{"compound": "SrRuZnP", "space_group": "P4/nmm, tetragonal", "method": "DFT (r2SCAN)", "field gradient Vzz (Sr) [×10²¹ V/m²]": -6.89, "field gradient's asymmetry (Sr)": 0.00, "quadrupole coupling size (Sr) [MHz]": 50.8, "highest NQR line (Sr) [MHz]": 8.47, "field gradient Vzz (Ru) [×10²¹ V/m²]": 6.48, "field gradient's asymmetry (Ru)": 0.00}
{"compound": "Mo2AlC", "space_group": "R3m, rhombohedral", "method": "DFT (r2SCAN)", "field gradient Vzz (Al) [×10²¹ V/m²]": -4.07, "field gradient's asymmetry (Al)": 0.00, "quadrupole coupling size (Al) [MHz]": 14.4, "highest NQR line (Al) [MHz]": 4.33, "field gradient Vzz (C) [×10²¹ V/m²]": -0.03}
{"compound": "BaRu2Ga2C", "space_group": "P4/mmm, tetragonal", "method": "DFT (r2SCAN)", "field gradient Vzz (Ba) [×10²¹ V/m²]": -11.4, "field gradient's asymmetry (Ba)": 0.00, "quadrupole coupling size (Ba) [MHz]": 64.9, "highest NQR line (Ba) [MHz]": 32.4, "field gradient Vzz (Ru) [×10²¹ V/m²]": -3.51, "field gradient's asymmetry (Ru)": 0.71}
{"compound": "NaYTe2", "space_group": "R-3m", "method": "r²SCAN+rVV10", "field gradient Vzz (Na) [×10²¹ V/m²]": -0.043, "field gradient's asymmetry (Na)": 0.00, "quadrupole coupling size (Na) [MHz]": 0.108, "highest NQR line (Na) [MHz]": 0.054, "field gradient Vzz (Y) [×10²¹ V/m²]": -0.21, "field gradient's asymmetry (Y)": 0.00}
{"compound": "TaNi2Te2Se", "space_group": "P2_1/m, monoclinic", "method": "r²SCAN+rVV10", "field gradient Vzz (Ta) [×10²¹ V/m²]": -12.9, "field gradient's asymmetry (Ta)": 0.06, "quadrupole coupling size (Ta) [MHz]": 988, "highest NQR line (Ta) [MHz]": 212, "field gradient Vzz (Se) [×10²¹ V/m²]": -16.2, "field gradient's asymmetry (Se)": 0.40}
{"compound": "TlBiHgCl6", "space_group": "P-31c, trigonal", "method": "r²SCAN+rVV10", "field gradient Vzz (Tl) [×10²¹ V/m²]": 0.113, "field gradient's asymmetry (Tl)": 0.00, "field gradient Vzz (Bi) [×10²¹ V/m²]": 1.65, "field gradient's asymmetry (Bi)": 0.00, "quadrupole coupling size (Bi) [MHz]": 16.8, "highest NQR line (Bi) [MHz]": 2.81}
{"compound": "K3Y2ScO6", "space_group": "C2/m", "method": "DFT (r2SCAN)", "field gradient Vzz (Y) [×10²¹ V/m²]": 9.46, "field gradient's asymmetry (Y)": 0.01, "field gradient Vzz (Sc) [×10²¹ V/m²]": 2.32, "field gradient's asymmetry (Sc)": 0.03, "quadrupole coupling size (Sc) [MHz]": 12.3, "highest NQR line (Sc) [MHz]": 2.64}
{"compound": "BaMg3In2", "space_group": "C2/m, monoclinic", "method": "DFT (r2SCAN)", "field gradient Vzz (Ba) [×10²¹ V/m²]": 2.10, "field gradient's asymmetry (Ba)": 0.86, "quadrupole coupling size (Ba) [MHz]": 12.0, "highest NQR line (Ba) [MHz]": 6.69}
{"compound": "Ba2SrGa2Sn2", "space_group": "Immm", "method": "DFT (r2SCAN)", "field gradient Vzz (Sn) [×10²¹ V/m²]": -10.4, "field gradient's asymmetry (Sn)": 0.76}
{"compound": "Ba3Au2Ga2", "space_group": "Immm, orthorhombic", "method": "DFT (r2SCAN)", "field gradient Vzz (Ga) [×10²¹ V/m²]": -1.43, "field gradient's asymmetry (Ga)": 0.16, "quadrupole coupling size (Ga) [MHz]": 5.92, "highest NQR line (Ga) [MHz]": 2.97}
{"compound": "CsRb2UF6", "space_group": "R3, rhombohedral", "method": "r²SCAN+U", "field gradient Vzz (Cs) [×10²¹ V/m²]": 4.58, "field gradient's asymmetry (Cs)": 0.00, "quadrupole coupling size (Cs) [MHz]": 0.380, "highest NQR line (Cs) [MHz]": 0.081}
{"compound": "BaAuZn3", "space_group": "I4mm", "method": "DFT (r2SCAN)", "field gradient Vzz (Ba) [×10²¹ V/m²]": 2.07, "field gradient's asymmetry (Ba)": 0.00, "quadrupole coupling size (Ba) [MHz]": 11.8, "highest NQR line (Ba) [MHz]": 5.90}
{"compound": "ZrSnSe2", "space_group": "R-3m, rhombohedral", "method": "r²SCAN+rVV10", "field gradient Vzz (Zr) [×10²¹ V/m²]": -4.63, "field gradient's asymmetry (Zr)": 0.00, "quadrupole coupling size (Zr) [MHz]": 19.7, "highest NQR line (Zr) [MHz]": 5.91, "field gradient Vzz (Sn) [×10²¹ V/m²]": 13.9, "field gradient's asymmetry (Sn)": 0.00}
{"compound": "ordered Ba0.2Ca0.8Au", "space_group": "P4/mmm, tetragonal", "method": "DFT (r2SCAN)", "field gradient Vzz (Ba) [×10²¹ V/m²]": -10.8, "field gradient's asymmetry (Ba)": 0.00, "quadrupole coupling size (Ba) [MHz]": 61.7, "highest NQR line (Ba) [MHz]": 30.8}
{"compound": "SrPtGa3", "space_group": "I4mm", "method": "DFT (r2SCAN)", "field gradient Vzz (Sr) [×10²¹ V/m²]": 4.18, "field gradient's asymmetry (Sr)": 0.00, "quadrupole coupling size (Sr) [MHz]": 30.8, "highest NQR line (Sr) [MHz]": 5.13}
{"compound": "Hg2Sb3Br", "space_group": "C2/c, monoclinic", "method": "r²SCAN+rVV10", "field gradient Vzz (Br) [×10²¹ V/m²]": -8.67, "field gradient's asymmetry (Br)": 0.20, "quadrupole coupling size (Br) [MHz]": 64.7, "highest NQR line (Br) [MHz]": 32.6}